Computed values

r2SCAN+D3(BJ) gives a neutral Zn vacancy in Al2 Se1 Te3 Zn1 [#1] (35-atom cell) (remark: doubtful: the run may have ended in a false, metastable or unconverged electronic or spin state) a net spin moment of the cell of 1.971 μB.
DFT (PBEsol) gives a neutral Cl vacancy in Cl6 Li1 Rb1 Te1 [#149] (27-atom cell) a net spin moment of the cell of 1 μB and a largest spin moment on one atom of 0.353 μB.
DFT (PBEsol) predicts that Nb-site Mo in Li1 Nb1 O2 [#160] (1 in 13) has a net spin moment of the cell of 1 μB and a largest spin moment on one atom of 0.218 μB.
HSE06 hybrid DFT gives a neutral Pt vacancy (site 2 of 5) in Mn1 Pd1 Pt14 [#123] (32-atom cell) (remark: doubtful) a net spin moment of the cell of 21.94 μB.
DFT (PBEsol) predicts that P substituting for Se (site 2 of 3) in Na2GeSe3 [P21/c] (1 in 12) has a net spin moment of the cell of 1 μB and a largest spin moment on one atom of 0.370 μB.
r2SCAN+rVV10 predicts that Mg-site Mo in huanzalaite (MgWO4) (1 in 4) has a net spin moment of the cell of 4 μB.
WC predicts that Y-site Cd in perovskite YGaO3 (1 in 8) has a net spin moment of the cell of 0.990 μB and a largest spin moment on one atom of 0.242 μB.
vdW-DF2 predicts that a neutral Te vacancy (5-fold site) in Sr2HfTe4 [Pbam] (28-atom cell) (remark: doubtful: the moment doesn't fit the electron count, so bands are partly filled on this k-mesh) has a net spin moment of the cell of 0.847 μB and a largest spin moment on one atom of 0.052 μB.
DFT-LDA predicts that Br substituting for I (4-fold site) in RbMnI3 [P-1] (1 in 18) has a net spin moment of the cell of 0.000 μB and a largest spin moment on one atom of 4.462 μB.
r2SCAN meta-GGA gives a neutral In vacancy (site 2 of 2) in ordered In0.6Al0.4N [#166] (40-atom cell) a net spin moment of the cell of 3 μB and a largest spin moment on one atom of 0.200 μB.
PBEsol+SOC gives Ca-site Ce in Al2 Ca1 O4 [#11] (1 in 4) a net spin moment of the cell of 1.967 μB, a largest spin moment on one atom of 1.200 μB and a largest orbital moment on one atom, in size of 0.696 μB.
r2SCAN+D3(BJ)-ATM predicts that O-site H in sinoite (Si2N2O) (1 in 12) has a net spin moment of the cell of 1 μB and a largest spin moment on one atom of 0.114 μB.
PBEsol+SOC predicts that neutral antisite Na on the Sb sublattice in Ba3 Na1 O6 Sb1 [#167] (44-atom cell) has a net spin moment of the cell of 3.989 μB, a largest spin moment on one atom of 0.457 μB and a largest orbital moment on one atom, in size of 0.004 μB.
PBEsol+U gives B-site Cu in zinc blende BP (1 in 27) a net spin moment of the cell of 0.001 μB and a largest spin moment on one atom of 0.000 μB.
r2SCAN meta-GGA gives Re substituting for W in LuWO4 [P2/c] (1 in 4) a net spin moment of the cell of 1 μB.
r2SCAN meta-GGA gives Cu-site Ru in chalcopyrite CuGaS2 [#122] (1 in 10) a net spin moment of the cell of 3 μB and a largest spin moment on one atom of 1.876 μB.
r2SCAN+D3(BJ) gives S-site As (site 2 of 2) in S1 Se1 [#19] (1 in 16) a net spin moment of the cell of 1 μB and a largest spin moment on one atom of 0.268 μB.
r2SCAN+D3(BJ) predicts that Br-site Se in ordered ScSBr0.5I0.5 [#25] (1 in 4) has a net spin moment of the cell of 1 μB and a largest spin moment on one atom of 0.606 μB.
DFT (PBEsol) predicts that neutral interstitial H in Cs2 H6 Si1 [#225] (36-atom cell) has a net spin moment of the cell of 0.938 μB and a largest spin moment on one atom of 0.039 μB.
PBEsol+D3(BJ) gives a neutral Ga vacancy (site 2 of 2) in Al2 Ga1 P3 [#156] (48-atom cell) (remark: doubtful: the moment doesn't fit the electron count, so bands are partly filled on this k-mesh) a net spin moment of the cell of 1.218 μB and a largest spin moment on one atom of 0.199 μB.
DFT-LDA predicts that a neutral Sn vacancy (site 2 of 2) in ordered Zr0.5Ti0.5SnSe4 [#156] (48-atom cell) (remark: doubtful: the moment doesn't fit the electron count, so bands are partly filled on this k-mesh) has a net spin moment of the cell of 1.706 μB and a largest spin moment on one atom of 0.141 μB.
HSE06 hybrid DFT predicts that Ta-site Pt in double perovskite Sr2AlTaO6 (1 in 4) has a net spin moment of the cell of 1 μB and a largest spin moment on one atom of 0.445 μB.
r2SCAN+rVV10 predicts that Mo-site Ni (site 1 of 2) in β′-MoO3 [#14] (1 in 8) has a net spin moment of the cell of 2 μB and a largest spin moment on one atom of 0.853 μB.
r2SCAN+D3(BJ)-ATM predicts that Nb-site Cd in monoclinic AlNbO4 (1 in 6) has a net spin moment of the cell of 3 μB and a largest spin moment on one atom of 1.011 μB.
r2SCAN meta-GGA predicts that a neutral In vacancy (site 2 of 2) in Al1 Ga1 In4 N6 [#146] (24-atom cell) has a net spin moment of the cell of 3 μB and a largest spin moment on one atom of 0.658 μB.
r2SCAN+rVV10 gives Te substituting for I in ThPbI6 [P-31c] (1 in 24) a net spin moment of the cell of 1 μB and a largest spin moment on one atom of 0.570 μB.
DFT (PBEsol) predicts that a neutral Ag vacancy in Ag2 Cl6 Mn1 Pb1 [#148] (30-atom cell) has a net spin moment of the cell of 14 μB and a largest spin moment on one atom of 4.326 μB.
B1WC gives Rb-site Ba in Br5 Ni1 Rb2 [#107] (1 in 8) a net spin moment of the cell of 5 μB and a largest spin moment on one atom of 1.302 μB.
DFT (PBEsol) predicts that Sr substituting for K in vacancy-ordered double perovskite K2TiCl6 [Fm-3m] (1 in 8) has a net spin moment of the cell of 1 μB and a largest spin moment on one atom of 0.222 μB.
r2SCAN+D3(BJ)-ATM predicts that As-site Sn in Al2 As2 Cs2 O9 [#2] (1 in 8) has a net spin moment of the cell of 1 μB and a largest spin moment on one atom of 0.837 μB.
DFT (PBEsol) predicts that a neutral Li vacancy (site 2 of 3) in At6 La1 Li3 [#5] (30-atom cell) (remark: doubtful: the moment doesn't fit the electron count, so bands are partly filled on this k-mesh) has a net spin moment of the cell of 0.617 μB and a largest spin moment on one atom of 0.081 μB.
DFT (PBEsol) gives Ru-site Ir in O6 Ru2 Sr1 [#162] (1 in 6) a net spin moment of the cell of 1 μB and a largest spin moment on one atom of 0.963 μB.